Simulation summary

compound & symmetry & method & result \\
\hline
HfNbN & P3m1 & DFT-r2SCAN & product of resistivity and electron mean free path along the least favourable axis 33.2 ×10⁻¹⁶ Ω m² \\
rhombohedral EuCu$_4$As$_2$ & R$\bar{3}$m, No. 166 & DFT-r2SCAN & product of resistivity and electron mean free path along the least favourable axis 22.2 ×10⁻¹⁶ Ω m²; current spin polarisation P 11 % \\
MnPt4Cu4 & I4/mmm & DFT-r2SCAN & product of resistivity and electron mean free path along the least favourable axis 10.6 ×10⁻¹⁶ Ω m²; current spin polarisation P 4 % \\
tetragonal Y$_3$Te$_4$ & I4/mmm & r2SCAN+rVV10 & product of resistivity and electron mean free path along the least favourable axis 36.5 ×10⁻¹⁶ Ω m² \\
monoclinic PdNi$_5$Ti$_6$ & C2/m & DFT-r2SCAN & product of resistivity and electron mean free path along the least favourable axis 31.8 ×10⁻¹⁶ Ω m² \\
monoclinic InAu$_5$ & C2/m & DFT-r2SCAN & product of resistivity and electron mean free path along the least favourable axis 9.88 ×10⁻¹⁶ Ω m² \\
orthorhombic PtBa$_4$ & Cmce & r2SCAN+rVV10 & product of resistivity and electron mean free path along the least favourable axis 92.9 ×10⁻¹⁶ Ω m²; current spin polarisation P 5 % \\
monoclinic Hf$_5$Sb & C2/m & DFT-r2SCAN & product of resistivity and electron mean free path along the least favourable axis 25.2 ×10⁻¹⁶ Ω m² \\
monoclinic Ni$_2$Ba$_3$P$_4$ & C2/m & DFT-r2SCAN & product of resistivity and electron mean free path along the least favourable axis 130 ×10⁻¹⁶ Ω m² \\
tetragonal Ga$_3$NiBa & I4mm & DFT-r2SCAN & product of resistivity and electron mean free path along the least favourable axis 20.3 ×10⁻¹⁶ Ω m² \\
orthorhombic Sc$_7$SbS$_5$ & Cmcm & DFT-r2SCAN & product of resistivity and electron mean free path along the least favourable axis 34.2 ×10⁻¹⁶ Ω m² \\
rhombohedral CuRh$_4$Ti$_3$ & R$\bar{3}$m & DFT-r2SCAN & product of resistivity and electron mean free path along the least favourable axis 22.7 ×10⁻¹⁶ Ω m² \\
hexagonal Ir$_3$Ti$_2$Hf$_3$ & P6$_3$/mcm & DFT-r2SCAN & product of resistivity and electron mean free path along the least favourable axis 26.4 ×10⁻¹⁶ Ω m² \\
hexagonal RuCoTa & P6$_3$/mmc & DFT-r2SCAN & product of resistivity and electron mean free path along the least favourable axis 13.9 ×10⁻¹⁶ Ω m² \\
orthorhombic Al$_3$ZnPt$_2$ & Pmc2$_1$ & DFT-r2SCAN & product of resistivity and electron mean free path along the least favourable axis 26.9 ×10⁻¹⁶ Ω m² \\
hexagonal InCuNd & P$\bar{6}$2m & DFT-r2SCAN & product of resistivity and electron mean free path along the least favourable axis 33.3 ×10⁻¹⁶ Ω m² \\
rhombohedral PtFe$_8$Ta$_3$ & R3m & DFT-r2SCAN & product of resistivity and electron mean free path along the least favourable axis 25.0 ×10⁻¹⁶ Ω m²; current spin polarisation P 32 % \\
orthorhombic GaRhGe$_2$ & Cmcm & DFT-r2SCAN & product of resistivity and electron mean free path along the least favourable axis 46.2 ×10⁻¹⁶ Ω m² \\
monoclinic FeNb$_2$Si$_2$ & C2/m & DFT-r2SCAN & product of resistivity and electron mean free path along the least favourable axis 36.3 ×10⁻¹⁶ Ω m² \\
monoclinic Ni$_8$Co$_2$Mn & C2/m & DFT-r2SCAN & product of resistivity and electron mean free path along the least favourable axis 12.1 ×10⁻¹⁶ Ω m²; current spin polarisation P 79 % \\
orthorhombic Rh$_4$BaNaP$_4$ & Cmmm & DFT-r2SCAN & product of resistivity and electron mean free path along the least favourable axis 31.8 ×10⁻¹⁶ Ω m² \\
monoclinic NiCu$_2$S$_3$ & Cc & DFT-r2SCAN & product of resistivity and electron mean free path along the least favourable axis 23.8 ×10⁻¹⁶ Ω m² \\
tetragonal Bi$_5$La$_8$Sb & I$\bar{4}$ & r2SCAN+rVV10 & product of resistivity and electron mean free path along the least favourable axis 60.4 ×10⁻¹⁶ Ω m²; current spin polarisation P 11 % \\
tetragonal Pd$_7$SbP$_2$ & I4/mmm & DFT-r2SCAN & product of resistivity and electron mean free path along the least favourable axis 58.9 ×10⁻¹⁶ Ω m² \\